DFT results

| Crystal | Symmetry | Case | Functional | Remark | Substitution energy [eV] |
|---|---|---|---|---|---|
| La2MoO6 | I4_1/acd | Ru on the Mo site, 1 in 4 | WC | doubtful: it includes the strain energy of another functional's geometry | 5.58 |
| Ca4Ag3Ge | R-3m | Bi on the Ge site, 1 in 4 | GGA-PBEsol | - | -0.38 |